Computed values

- CuPt-ordered AlGaAs2 (space group R3m): GGA-PBEsol G_Hill 41.13 GPa, Young's modulus (Voigt–Reuss–Hill average) 103.4 GPa